DFT results

ωB97M-V/SMD//B3LYP-D4 gives the second transition state in the aqueous cleavage of the Si-H bond of Si(SiH3)(OH)2-H (a cluster model of silicon) by water (helped by H3PO4) (3 further explicit waters, etchant at 1 mol/L, associative path; at this point: Si-H breaks and H transfer) a Wiberg bond index of the Si–H bond to the leaving group of 0.43, an IAO atomic charge at the Si centre of 1.39 e and a charge of the departing H atom in the intrinsic atomic orbital basis of -0.30 e. HISS predicts that interstitial H in 2H-MoS2 [P63/mmc] (net spin 1 μB at charge 0 and 0 μB at charge -1) (remark: one charge would lose its carrier to a band; such barriers missed their lab check, and real ones can be far lower) has a classical electron-capture energy barrier from the crossing of the configuration-coordinate curves, initial charge 0 of 0.04 eV and a Marcus electron-capture barrier, q = 0 of 0.04 eV. r2SCAN-D4//ωB97X-D3(BJ) gives the gas-phase HfH3I···AlH3 adduct formed prior to ligand exchange to HfH4 and AlH2I (calculated as a singlet) (remark: not checked against measurements) an enthalpy relative to the separated reactants at 298 K of -189.4 kJ mol⁻¹. DFT-r2SCAN gives a Si dangling bond (backed by three C) with B in place of the Si near the interface of nitrided SiO2 on the polar faces of 4H-SiC (0.7 Å from interface 1 into the 4H-SiC, Si-face (0001) 4H-SiC in contact with nitrided SiO2) (remark: one site in one model; not checked against measurements) a passivation reaction energy (negative if exothermic) exchanging atoms with α-rhombohedral B and Si (Fermi level at mid-gap of 4H-SiC) of -0.34 eV. DFT-r2SCAN gives a vacancy of Zn in zinc-blende ZnSe [F-43m] (net spin 0 μB at charge 0 and 1 μB at charge -1, in a metastable form at charge -1) (remark: the spin is unsure; one charge would lose its carrier to a band; such values missed their lab check) a relaxation energy in charge state -1, from the equilibrium geometry of charge state 0 of 2.07 eV. r2SCAN+rVV10 predicts that α-quartz SiO2(10-10) with 7.6 vicinal silanols per nm², after replacing 2.3 OH per nm² by F (surface unit cell of 1.31 nm²) has a valence band maximum of the slab's upper half relative to vacuum of -8.35 eV and a CBM of the slab's upper half vs. vacuum of -1.45 eV. DFT-HSE06 gives the Ca_Al–C_Al pair in corundum (aluminium oxide) (charge -3, spin 1/2, about C1 symmetry, nucleus: Al with 6 O at 1.81 to 2.04 Å, 2.78 Å from the atom with the most spin) (remark: the isotropic part lacks core polarization) a smallest-magnitude principal value of the ²⁷Al hyperfine tensor of 36.9 MHz, a ²⁷Al principal hyperfine constant Aii (middle in magnitude) of 37.5 MHz and a ²⁷Al principal hyperfine constant Aii (largest in magnitude) of 45.9 MHz. r2SCAN+rVV10 gives the etch step CF4(g) → CF3 (on 3 Mo) + F (on 1 Mo) (CF4 breaking its C-F bond) on bare β-Mo2N(001) (1.44 nm² cell) (remark: r2SCAN+rVV10's magnetism here may be an artefact; the surface is metastable, as it has a lower form) a zero-point correction to the adsorption energy before reaction of 0.01 eV and a zero-point contribution to the reaction energy, referenced to the separated reactants and taken to the product of -0.06 eV. r2SCAN+rVV10//rev-vdW-DF2 gives the reaction cyclo[C(CH3)CH2CH2CHCH]* → MeCpH* + H* on Rh(100) (MeCpH: 1-methylcyclopentadiene) (remark: not checked against measurements) an energy of reaction with all species adsorbed separately of -0.56 eV. LAK on r2SCAN geometries predicts that an O atom (bonded to 3 In and 1 Ga; 3.83 Å from the defect) at an O vacancy holding one H (charge -1; as H on metal; the missing O was bonded to 1 In and 2 Ga; nearest metals In at 1.7 Å, Ga at 1.9 Å, Ga at 2.4 Å, In at 3.2 Å and Ga at 3.4 Å) in amorphous ternary oxide containing indium and gallium in a mole ratio of 2 to 1 (remark: such values missed their lab check; a learned potential made the glass; it may ionize in a larger cell; metals trap two of the electrons, and in HSE06 such forms are almost never as stable as charge +1) has a ¹⁷O quadrupolar coupling constant C_Q of -2.85 MHz. DFT-r2SCAN gives He migration by the interstitial mechanism in RhSi [Pnma] (on the way He takes a site of Si and pushes that atom out) (remark: not checked against measurements) a [010] migration barrier ΔE_mig without zero-point vibrational energy (ZPVE) of 0.92 eV and a ZPE-corrected diffusion barrier along [010] of 0.87 eV. DFT-r2SCAN predicts that the F_i–Fe_Ga pair in gallium(III) nitride (total magnetic moment 3 μB for q = +1 and 4 μB for q = 0, metastable configuration at q = 0) (remark: the same atoms are lower as another defect; may be a broken-symmetry spin state; the pair isn't bound at some charges; from an extrapolated curve; such barriers missed their lab check, and real ones can be far lower) has a Marcus electron-capture barrier, q = +1 of 1.01 eV, a classical hole capture barrier at charge 0 from the configuration coordinate diagram of 0.04 eV and a non-radiative hole-capture barrier by Marcus theory, starting from charge state 0 of 0.05 eV. rev-vdW-DF2 predicts that the splitting of surface-bound MoF5 into adsorbed MoF4 and one fluorine adatom on the silicon-terminated (110) face of Mo3Si precovered with 17.7 molybdenum atoms per square nanometer (1.35 nm² surface supercell) (remark: further bonds break past the saddle) has a Mo–F distance in the transition state, breaking bond of 2.52 Å, an imaginary frequency of the transition state (magnitude, rigid slab) of 57 cm^-1, a transition-state net Bader charge of the adsorbate of -1.89 e and a ZPVE correction to the forward barrier height of -0.01 eV. r2SCAN + T-matrix and Boltzmann transport predicts that Pd_i in silicon (electrically neutral) (remark: this method missed its lab check; rough, as an atom is too loosely held to be harmonic) has a threshold defect concentration (10% decrease in lattice thermal conductivity κ_lat, 300 K) of 2.6e+18 cm^-3 and a threshold defect concentration (50% decrease in lattice thermal conductivity κ_lat, 300 K) of 5.1e+19 cm^-3. DFT-r2SCAN predicts that the H_i–Na_Zn pair in zinc blende ZnS [F-43m] (charge 0, atom: S with 1 H at 1.35 Å and 3 Zn at 2.40 Å, 1.4 Å from the defect) (remark: leaves out electrons in basins with no nucleus) has a net Bader charge on S in the ground state of -0.37 e and a change in S Bader charge relative to the perfect crystal of 0.57 e. r2SCAN+rVV10 predicts that the band of the scissor of NH2 bonded to two Mo (one mode per cell) at the reacting site after the step NH3 → NH2* + H* (NH3 dissociates at a bond to H) on clean (110) surface of molybdenum (1.1 nm² supercell) (remark: not checked against measurements; the product may have lower forms) has an integrated IR absorption intensity per cell, polarised along the surface normal of 33 km/mol.